{"compound": "FeNiB2", "space_group": "I-4m2", "method": "PBE", "N(E) within ~0.2 eV of EF [states/eV per atom]": 0.593, "spin polarisation near the Fermi level [%]": -36.74, "largest single-site spin moment (m_max) [μB]": 1.099}
{"compound": "Ni1 Ru5", "space_group": "No. 187", "method": "MACE-MPA-0 (machine-learned potential)", "V/N [Å^3/atom]": 13}
{"compound": "In1 N3 Sc2", "space_group": "No. 164", "system": "+2% biaxial strain in the (10-10) plane", "method": "HSEsol", "calculated minimum vertical band gap [eV]": 2.479}
{"compound": "Co1 Pd1 Ru1 Si6", "space_group": "No. 156", "method": "PBE", "N(E) within ~0.2 eV of EF [states/eV per atom]": 0.343}